W3Mo2 intermetallic (space group I4/mmm) by PBEsol => density of states within about 0.2 eV of the Fermi level 0.507 states/eV per atom
MgAl5 intermetallic (space group C2/m), (010)-oriented surface, film thickness 5.8 Å by PBEsol (remark: doubtful) => density of states within about 0.2 eV of the Fermi level 0.335 states/eV per atom
titanium hafnium niobium carbide (TiHf2NbC4) (space group C2/m), (010)-oriented surface, film thickness 7.9 Å by r²SCAN => density of states within about 0.2 eV of the Fermi level 0.283 states/eV per atom
hafnium zirconium carbide (HfZrC2) (space group R-3m), (10-10)-oriented surface, film thickness 4.7 Å by PBE => density of states within about 0.2 eV of the Fermi level 0.878 states/eV per atom
WMo2Ni2 intermetallic (space group C2/m) by WC => density of states within about 0.2 eV of the Fermi level 0.678 states/eV per atom
rock-salt InN (space group Fm-3m), (001)-oriented surface, film thickness 13.9 Å by PBEsol (remark: doubtful) => density of states within about 0.2 eV of the Fermi level 0.061 states/eV per atom
Ni2Cu3 intermetallic (space group R-3m), (10-11)-oriented surface, film thickness 4.3 Å by PBE => density of states within about 0.2 eV of the Fermi level 1.114 states/eV per atom
Ti2HgSn intermetallic, (110)-oriented film, t_film ≈ 7 Å, surface ∥ parent {101}_tet by PBEsol => density of states within about 0.2 eV of the Fermi level 1.330 states/eV per atom